Computed values

LiZnAlAs2 (P-4m2, tetragonal) / HSEsol / theoretical lowest direct bandgap: 1.79 eV / theoretical electronic band gap Eg with SOC included: 1.69 eV / D_calc: 4.32 g/cm³ / formation energy ΔEcp relative to the most competing phases: 37 meV/atom
Sc6ZrN7 (R-3, rhombohedral) / r²SCAN / formation energy: -2.18 eV atom⁻¹
spinel ZnCo2O4 / r2SCAN+U+rVV10 / mean atomic volume: 9.3 Å³ per atom
Mg4VO5 (R-3m, rhombohedral), temperature: 300 / Boltzmann equation in r2SCAN+U / mean phonon Γ/ω at 300 K (r2SCAN+U BTE): 0.64 %
TiWRu4ZnSn (P4/mmm, tetragonal), (113) slab / r²SCAN / work function φ: 4.19 eV
Mg3Rh4Al (Im-3m), spin-orbit: if heavy / r²SCAN / line resistivity at 8 nm linewidth and 300 K (square cross-section, r2SCAN with any spin-orbit coupling correction): 14.8 uOhm cm
Y16O21N2 (P1, triclinic) / HSE / mean atomic volume: 15.4 Å³ per atom
Ag2CuAsS4 (C2) / HSE / mean atomic volume: 21.2 Å³ per atom
Cu2ZnGe5P8 (C2, monoclinic) / r2SCAN+rVV10 / bulk modulus: 92 GPa
TlAuTe (Pbca, orthorhombic) / r²SCAN / magnetic moment: 0.00 μB per atom
CdIn2GeN4 (Pc) / Boltzmann equation in r2SCAN / off-diagonal fraction κOD/κL at 300 K (BTE, r2SCAN): 0.37 % / ratio of largest to smallest principal lattice thermal conductivity at 300 K from the phonon Boltzmann equation at the r²SCAN level: 1.23 / lowest directional κL at 300 K (r2SCAN, phonon BTE): 26.57 W/mK / r2SCAN Boltzmann-equation mean phonon linewidth relative to frequency at 300 K: 0.45 % / orientationally averaged κ_lat at 300 K from r2SCAN: 29.1 W/mK
MgCu5Cd4 (P4/m, tetragonal) / r2SCAN, from the optical spectrum / plasma frequency ωp of the free electrons: 8.11 eV